LDA+U gives iron incorporated on the molybdenum sublattice (Fe_Mo) in MoSe2 [P6_3/mmc] (biaxial ε∥ = -3% on (0001), doping level 1/8) (remark: doubtful) a net spin magnetic moment per cell of 2.001 μB.
TPSS gives arsenic incorporated on the sulfur sublattice (As_S) in a sheet of GaSBr (12.5% As doping) (remark: doubtful) a net spin magnetic moment per cell of 0.111 μB and a largest on-site spin moment of 0.021 μB.
DFT (LDA) gives a neutral lead-site vacancy (V_Pb) in PbF4 [I4/mmm] (25-atom supercell) a net spin magnetic moment per cell of 4 μB and a largest on-site spin moment of 0.923 μB.
PBE+U predicts that N substituting for O (site 6 of 10) in Ta3VO10 [Pm] (10% N) has a net spin magnetic moment per cell of 1 μB and a largest on-site spin moment of 0.320 μB.